Calculated properties

r²SCAN+D4 predicts that BiLiS2 [R-3m, no. 166] (+0.75% (0001) biaxial strain) has a computed bandgap energy of 1.7 eV. M06-SX predicts that AlAs2Ga5P4 [P3m1, no. 156] (-1% uniaxial strain parallel to [11-20]) has a computed bandgap energy of 1.1 eV. HSE06 predicts that LaNiSr2 [P4mm, no. 99] (using the Ca2LaNi cell parameters) has a computed bandgap energy of 0.0 eV. HSE06 gives ordered In0.5Sc0.25Ga0.25N [R3m, no. 160] (using the Y2ScGaN4 cell parameters) a computed bandgap energy of 1.7 eV.